Simulation summary

r2SCAN gives ordered Hf0.5Zr0.5In (#123) a perceptual lightness L* of 74, a colour parameter a* of 1, a b* coordinate in CIELAB colour space of 2 and a C* (CIELAB color) of 3. r2SCAN gives YPd5Si2 (#71) a perceptual lightness L* of 82, a colour parameter a* of -1, a b* coordinate in CIELAB colour space of 7 and a C* (CIELAB color) of 7.